Q: What does mBEEF give for a neutral Ir vacancy in CaMg4Ir in Pmma (24-atom cell)?
A: The N(E) within ~0.4 eV of EF is 0.519 states/eV per atom.

Task: estimate the DFT (PBEsol) result for tetragonal LaYRu2Si2 in P4mm, #99.
Answer: N(E) within ~0.4 eV of EF 0.668 states/eV per atom

Task: estimate the AM05 result for Pt substituting for Ni in PdNiZn5 in P4/mmm (1 in 4).
Answer: N(E) within ~0.4 eV of EF 0.331 states/eV per atom

Task: estimate the DFT (PBEsol) result for a neutral C interstitial defect (C_i) in hexagonal Y7Pt3 in P63mc, #186 (40-atom cell).
Answer: N(E) within ~0.4 eV of EF 1.230 states/eV per atom